At the r²SCAN+rVV10 level, an isolated Cu adatom on Cu(100) with in-surface Pb at a concentration of 1/4 ML (remark: the adatom is metastable, as it's lower once it enters or rearranges the surface; the added element's arrangement is assumed) shows a shortest distance to an Cu atom at the most stable adsorption site of 2.33 Å, an elevation above the unadsorbed surface's outermost atom at the energetically lowest site of 0.82 Å, a Bader partial charge at the energetically preferred site of -0.03 e and a magnitude of the Hirshfeld atomic spin population N↑ − N↓ of the adatom at the minimum-energy site of 0.00 μB.